ordered Cd$_{0.2}$Hg$_{0.8}$Se$_{0.3}$S$_{0.5}$Te$_{0.2}$ [C2] / PET-OMat-S (machine-learned potential) / mixing enthalpy with respect to I$\bar{4}$m2 CdHg$_{4}$Se$_{4}$Te and I$\bar{4}$m2 CdHg$_{4}$S$_{4}$Te: 9.507 meV atom⁻¹
ordered Cd$_{0.2}$Hg$_{0.8}$Se$_{0.6}$S$_{0.2}$Te$_{0.2}$ [C222$_{1}$] / r²SCAN / mixing enthalpy with respect to I$\bar{4}$m2 CdHg$_{4}$Se$_{4}$Te and I$\bar{4}$m2 CdHg$_{4}$S$_{4}$Te: 5.757 meV atom⁻¹